According to r2SCAN+rVV10, a surface N atom (bonded to 3 Al, and to Hf of the adsorbate; 0.1 Å above the adsorbate-free surface's top heavy atom) beside intact adsorbed Hf(NEtMe)4 on bare (10-10) face of AlN (θ = 0.59 nm⁻²) (remark: partly dissociated, with a bond stretched by over 18%; at best metastable, as a reacted form is lower) has a shortest bond length N-Al of 1.83 Å, a longest bond length N-Al of 1.99 Å and a bond length N-Hf (to the adsorbate) of 2.32 Å.